Computed values

monoclinic Sn2OF5 in C2/m by r2SCAN meta-GGA => average net Bader charge per Sn atom 2.52 e, average net Bader charge per O atom -1.28 e, average net Bader charge per F atom -0.75 e
orthorhombic Y2Ga in Pmmn by r2SCAN meta-GGA => average net Bader charge per Y atom 1.17 e, average net Bader charge per Ga atom -2.34 e
Sr2CoO3Cl in P21/m by r2SCAN+U => electron effective mass 8.50 m_0
tetragonal MgNbCo2 in P4/mmm by r2SCAN meta-GGA => average volume per atom 14.7 Å³ per atom
tetragonal CsBrCl in I4/mmm by r2SCAN+rVV10 => calculated band gap E_g 2.65 eV
BaInSn in Imm2 by r2SCAN meta-GGA => 5s orbital population per Sn atom (occupied states) 1.4, band center ε_5s − E_F of occupied Sn states -7.56 eV, 5p orbital population per Sn atom (occupied states) 3.4, band center ε_5p − E_F of occupied Sn states -2.18 eV
monoclinic BiCo2GaS6 in P21/m by r2SCAN meta-GGA => ΔE(VB1–VB2) 0.19 eV
tetragonal SrCoZn2Ga in P4/mmm by r2SCAN meta-GGA => EFG V_zz (Sr) -0.21 ×10²¹ V/m², strontium electric field gradient (EFG) asymmetry parameter 0.00, unsigned quadrupole coupling constant (QCC) of Sr 1.55 MHz, highest zero-field quadrupole resonance frequency of the Sr nuclei 0.258 MHz, EFG V_zz (Co) 1.18 ×10²¹ V/m², cobalt electric field gradient (EFG) asymmetry parameter 0.00
half-Heusler TiRhSb by r2SCAN meta-GGA => ΔE_hull 0.0 meV per atom, E_coh 5.16 eV per atom, D_calc 7.96 g/cm³, spin-orbit-corrected formation energy per atom -0.937 eV per atom
monoclinic Na2Zn2O3 in P21/c by r2SCAN meta-GGA => electron DOS mass m_de 0.28 m_0, conduction-band effective DOS at 300 K 3.7e+18 per cm³, energy of the next conduction band above the lowest one 4.25 eV, hole mass 1.2 m_0, valence-band density-of-states effective mass 1.3 m_0, valence-band effective DOS at 300 K 3.5e+19 per cm³
orthorhombic Yb2Ge in Pnma by r2SCAN meta-GGA => interband ε_2 averaged over 800–2500 nm 23
Sr2Cr2F10·H2O in Cmce by r2SCAN+U => unsigned quadrupole coupling constant (QCC) of H 0.223 MHz, highest zero-field quadrupole resonance frequency of the H nuclei 0.175 MHz
Cu3Au-type ZrIr3 by r2SCAN meta-GGA => Zr 4d PDOS at E_F (states/eV/Zr atom) 0.30, Ir 5d PDOS at E_F (states/eV/Ir atom) 0.61
monoclinic RbBiO2 in C2/c by r2SCAN meta-GGA => 2p orbital population per O atom (occupied states) 5.1, occupied O 2p band centre relative to the VBM -1.92 eV
SmCo2In in Pmma by r2SCAN meta-GGA => Sm 5d PDOS at E_F (states/eV/Sm atom) 0.69, Co 3d PDOS at E_F (states/eV/Co atom) 0.66, In 5s PDOS at E_F (states/eV/In atom) 0.023, In 5p PDOS at E_F (states/eV/In atom) 0.30
rhombohedral Sr2PbV2O8 in R3m by r2SCAN meta-GGA => m* of holes parallel to the (001) plane 2.3 m_0, hole effective mass along the c axis 3.5 m_0
rhombohedral Ba4GdMn3O12 in R-3m, Gd-155 Mossbauer data by r2SCAN meta-GGA => Gd Mössbauer isomer shift with respect to a source in SmPd3 0.36 mm/s, Gd quadrupole coupling constant -0.47 mm/s, EFG V_zz (Gd) -1.06 ×10²¹ V/m², gadolinium electric field gradient (EFG) asymmetry parameter 0.00
Na3In3CrBr8 in C2/m by HSE06 hybrid DFT => calculated lowest direct bandgap 2.79 eV
orthorhombic ZrTi2Ru in Immm by r2SCAN meta-GGA => Zr 4d PDOS at E_F (states/eV/Zr atom) 0.70, Ti 3d PDOS at E_F (states/eV/Ti atom) 1.27, Ru 4d PDOS at E_F (states/eV/Ru atom) 0.20
YPd3Zn2 in P63/mmc by r2SCAN meta-GGA => nearest-neighbour Pd–Zn distance 2.56 Å, nearest-neighbour Y–Pd distance 2.93 Å
orthorhombic La2Ag5Zn5 in Pmmm by r2SCAN meta-GGA => formation energy -0.26 eV per atom
orthorhombic Ca2RhP in Amm2 by r2SCAN meta-GGA => Ca 3d PDOS at E_F (states/eV/Ca atom) 0.15, Rh 4d PDOS at E_F (states/eV/Rh atom) 0.35, P 3p PDOS at E_F (states/eV/P atom) 0.23
SrNb4O8 in Cm by r2SCAN meta-GGA => formation energy -2.85 eV per atom
triclinic C30H22Cl6N6Pd in P-1 by r2SCAN+rVV10 => electron m* at 6° relative to the a–b plane normal 6.7 m_0, effective electron mass along a direction 5° from [010] 9.4 m_0, m_n* at 3° to the bc-plane normal 42 m_0
tetragonal RbSn2Br5 in I4/mcm by r2SCAN+rVV10 => ab-plane effective electron mass 0.29 m_0
Y2ZnGa9 in P4/mmm by r2SCAN meta-GGA => 4p orbital population per Ga atom (occupied states) 2.0, band center ε_4p − E_F of occupied Ga states -3.80 eV
rhombohedral CrMoO3 in R-3 by r2SCAN + spin-orbit coupling => magnetocrystalline anisotropy constant -0.92 MJ/m³, MAE -0.15 meV per magnetic atom
monoclinic CoAuTe4 in C2/m by r2SCAN+rVV10 => average volume per atom 24.4 Å³ per atom
rock-salt PuBi by r2SCAN+rVV10 => plasma energy 1.36 eV, rms electron group velocity at E_F 2.13 ×10⁵ m/s, resistivity–mean free path product (ρλ) 98.0 ×10⁻¹⁶ Ω m²
cubic Sr4Ni in Pm-3m by r2SCAN meta-GGA => calculated band gap E_g 0.00 eV
LaYCo2Si2 in P4mm by r2SCAN meta-GGA => net magnetization 0.00 Bohr magnetons per atom
VRuAu in P4/nmm by r2SCAN meta-GGA => unsigned quadrupole coupling constant (QCC) of Ru 29.9 MHz, highest zero-field quadrupole resonance frequency of the Ru nuclei 8.97 MHz